1. Ti₂Ru₃P₂ (R3m): DFT (PBEsol) (remark: without LO-TO splitting) top zone-centre optical mode 329 cm^-1
2. RbNaO₆ (C2/m): MACE-MPA-0 (machine-learned potential) (remark: doubtful: it relaxed to a cell whose proportions differ from the given one's by over 8%; without LO-TO splitting) top zone-centre optical mode 1283 cm^-1